Ni6Zn2N (space group P4/mmm), Hg_Zn, substitution level 1/8 | DFT-r2SCAN | substitutional energy 1.2 eV
NbW3S6Se2 (space group Imm2), Sb_Se, substitution level 1/4 | r2SCAN+D3(BJ) | substitutional energy 2.3 eV
Mg2Sn2PAs3 (space group C2), N_P, substitution level 1/4 | PET-OMat-S (machine-learned potential) | substitutional energy 0.6 eV
Mg2LaAg (space group F-43m), Au_Mg (next to 4 Ag and 4 Mg), substitution level 1/16 | DFT-r2SCAN | substitutional energy -0.3 eV
In4Al2P3As3 (space group P3m1), Si_Al (site 1 of 2), substitution level 1/8 | MACE-MPA-0 (machine-learned potential) | substitutional energy 1.3 eV
Ca3Ag2Al9 (space group C2/m), Hg substituting for Al (8-fold site), 1 in 18 | DFT-r2SCAN | substitutional energy -0.1 eV
NaCl-type SnSe, Co_Sn, substitution level 1/16 | r2SCAN+rVV10 (remark: doubtful: the cells may differ in a second way, such as a distortion that only some of them made, so their differences needn't come from the stated change) | substitutional energy 1.2 eV
wolframite-type NiMoO4 (space group P2/c), Ta_Ni, substitution level 1/4 | TM (remark: not the ground state; doubtful: it includes the strain energy of another functional's geometry) | substitutional energy -3.8 eV
β-BeO, Ru_Be, substitution level 1/16 | PET-OMat-S (machine-learned potential) | substitutional energy 9.4 eV
Pd2AuSe3 (space group P-3m1), Sb_Au, substitution level 1/6 | DFT-PBEsol | substitutional energy -1.1 eV
Zr5P2S4 (space group R-3m), C_P, substitution level 1/6 | PET-OMat-S (machine-learned potential) (remark: doubtful: it includes the strain energy of another functional's geometry) | substitutional energy 0.9 eV
YSb4Te7 (space group P-3m1), Bi_Sb (3-fold site), substitution level 1/12 | MS1 (remark: doubtful: it includes the strain energy of another functional's geometry) | substitutional energy -0.2 eV
MgBi2O6 (space group P4_2/mnm), Na_Bi, substitution level 1/8 | DFT-HSE06 (remark: doubtful: it includes the strain energy of another functional's geometry) | substitutional energy 6.6 eV
L12 TiPd3, As_Pd, substitution level 1/24 | r2SCAN+rVV10 | substitutional energy 1.9 eV
CsLiHgSe2 (space group I-4m2), Mg_Li, substitution level 1/5 | SOGGA | substitutional energy 0.7 eV
Ti3Cu (space group Pm-3m), Ta substituting for Ti, 1 in 24 | AM05 (remark: doubtful: it includes the strain energy of another functional's geometry) | substitutional energy 0.1 eV
Ge2N2O (space group Cm), As substituting for Ge, 1 in 12 | DFT (LDA) (remark: doubtful: it includes the strain energy of another functional's geometry) | substitutional energy 3.4 eV
In2Ga4As5Sb (space group Pm), Fe_Ga (site 1 of 4), substitution level 1/8 | PET-OMat-S (machine-learned potential) | substitutional energy 1.6 eV
Mg3Au2Ag2 (space group C2/m), Zn_Mg (next to 2 Ag, 6 Au and 6 Mg), substitution level 1/12 | DFT-HSE06 | substitutional energy 0.5 eV
LaPdAgAl2 (space group Cmme), Pb substituting for Al (5-fold site), 1 in 12 | DFT-r2SCAN | substitutional energy 0.6 eV
Mg2TiO4 (space group Pbam), Bi_Ti, substitution level 1/4 | AM05 (remark: doubtful: it includes the strain energy of another functional's geometry) | substitutional energy 7.2 eV
AuInSn (space group Cm), Zn_In (site 2 of 4), substitution level 1/12 | DFT (LDA) (remark: doubtful: it includes the strain energy of another functional's geometry) | substitutional energy 0.4 eV
Ba2Cu3VS6 (space group C2/c), Cl_S (4-fold site), substitution level 1/12 | DFT-r2SCAN | substitutional energy 0.2 eV
HfNb2Ti3C6 (space group C2/m), B_C (site 2 of 2), substitution level 1/18 | OFR2 (remark: doubtful: it includes the strain energy of another functional's geometry) | substitutional energy 0.8 eV